DFT results

r2SCAN meta-GGA gives Cr₄BC (space group P4/mbm, No. 127) an elastic constant C33 of 510.8 GPa, an elastic constant C44 of 177.7 GPa, a Poisson's ratio (Hill average) of 0.270, a longitudinal speed of sound in a polycrystal of 8.911 km/s, a transverse speed of sound in a polycrystal of 5.003 km/s and an elastic Debye temperature of 796.3 K.

PBEsol+D3 gives chalcopyrite CdGeAs₂ (space group I-42d, No. 122) (2 GPa) a calculated band gap of 0.00 eV. In the lab, CdGeAs2 (chalcopyrite, I-42d) at ambient pressure shows a band gap of 0.55 eV.